Computed values

r²SCAN+rVV10 gives antiperovskite Ba$_{3}$SnO(1 1 0) surface an E$_{vac}$ − E$_{F}$ of 1.70 eV. DFT-r2SCAN gives Sr$_{2}$Mg$_{2}$Ga$_{15}$(01$\bar{1}$2) surface (R$\bar{3}$m, #166) an E$_{vac}$ − E$_{F}$ of 3.81 eV. DFT-r2SCAN gives tetrapalladium sulfide(1 0 2) surface (P$\bar{4}$2$_{1}$c, #114) an E$_{vac}$ − E$_{F}$ of 4.98 eV. DFT-r2SCAN predicts that K$_{3}$Au$_{4}$(0 1 0) surface (Cmcm, #63) has an E$_{vac}$ − E$_{F}$ of 1.67 eV. DFT-r2SCAN predicts that the (0001) surface of LiPd (P-6m2) has an E$_{vac}$ − E$_{F}$ of 2.50 eV. DFT-r2SCAN predicts that MgNi$_{2}$Si$_{2}$(1 1 2) surface (Cmcm, #63) (nonmagnetic calculation) has an E$_{vac}$ − E$_{F}$ of 4.57 eV. r²SCAN+rVV10 predicts that CrB-type vanadium monoboride(1 3 1) surface has an E$_{vac}$ − E$_{F}$ of 3.87 eV. r²SCAN+rVV10 predicts that Ag$_{3}$BiSe$_{4}$(3 1 $\bar{1}$) surface (C2/m, #12) has an E$_{vac}$ − E$_{F}$ of 4.95 eV. DFT-r2SCAN gives Ti$_{2}$NbZn(3 3 1) surface (Fm$\bar{3}$m, #225) an E$_{vac}$ − E$_{F}$ of 4.02 eV. DFT-r2SCAN gives BaIrIn$_{2}$(1 1 2) surface (Cmcm, #63) an E$_{vac}$ − E$_{F}$ of 3.24 eV. DFT-r2SCAN gives Mg$_{3}$In$_{2}$Ge$_{3}$(1 0 0) surface (Pnma, #62) (a different cut) an E$_{vac}$ − E$_{F}$ of 4.32 eV. DFT-r2SCAN gives La$_{2}$PdCu$_{5}$(1 0 2) surface (P2$_{1}$/m, #11) an E$_{vac}$ − E$_{F}$ of 2.53 eV. DFT-r2SCAN gives Zr$_{3}$S(4 1 1) surface (P4$_{2}$/n, #86) an E$_{vac}$ − E$_{F}$ of 3.66 eV. DFT-r2SCAN gives Nb$_{3}$Mo(1 1 3) surface (P4/mmm, #123) an E$_{vac}$ − E$_{F}$ of 3.79 eV. DFT-r2SCAN predicts that molybdenum monoboride(1 1 0) surface (I4$_{1}$/amd, #141) has an E$_{vac}$ − E$_{F}$ of 4.73 eV. DFT-r2SCAN predicts that the (010) surface of Hf3Pd3Al2 (Cmcm) has an E$_{vac}$ − E$_{F}$ of 4.18 eV. DFT-r2SCAN predicts that δ-Pd$_{2}$Al$_{3}$(11$\bar{2}$0) surface has an E$_{vac}$ − E$_{F}$ of 4.77 eV. DFT-r2SCAN gives ZrAl$_{2}$Si(1 1 1) surface (I$\bar{4}$m2, #119) an E$_{vac}$ − E$_{F}$ of 4.14 eV. DFT-r2SCAN predicts that the (010) surface of CaMg2Rh (Pnma) has an E$_{vac}$ − E$_{F}$ of 3.26 eV. DFT-r2SCAN predicts that Mg$_{3}$RhIn(1 3 0) surface (Cmcm, #63) has an E$_{vac}$ − E$_{F}$ of 3.83 eV. DFT-r2SCAN predicts that Nb$_{4}$ZnSi(2 1 1) surface (P4/mcc, #124) has an E$_{vac}$ − E$_{F}$ of 4.24 eV. DFT-r2SCAN predicts that titanium diantimonide(1 0 1) surface (I4/mcm, #140) has an E$_{vac}$ − E$_{F}$ of 4.31 eV. DFT-r2SCAN gives Ti$_{3}$Re$_{2}$Ni(1 1 0) surface (P4/mmm, #123) (nonmagnetic calculation) an E$_{vac}$ − E$_{F}$ of 4.65 eV. DFT-r2SCAN gives Co$_{2}$AlSi$_{2}$(01$\bar{1}$1) surface (P$\bar{3}$m1, #164) (nonmagnetic calculation) an E$_{vac}$ − E$_{F}$ of 4.68 eV.